WRu₃O₈ (R3̄, #148) by LAK -> near-Fermi-level density of states (DOS, window half-width ≈ 0.4 eV) 0.552 states/eV per atom
TiTe2 (Fd-3m) by PBEsol -> near-Fermi-level density of states (DOS, window half-width ≈ 0.4 eV) 0.510 states/eV per atom
B₃N₂Sb (C2/m, #12) by r2SCAN+rVV10 -> near-Fermi-level density of states (DOS, window half-width ≈ 0.4 eV) 0.090 states/eV per atom
NbMo₃S₄Se₄ (P3m1, #156), +4.5% biaxial strain in the (0001) plane, other dimensions held by PBE+D3(BJ) -> near-Fermi-level density of states (DOS, window half-width ≈ 0.4 eV) 0.247 states/eV per atom, E_strained − E_unstrained 51.27 meV per atom, direction-averaged in-plane stress σip (positive for tension) 9.146 GPa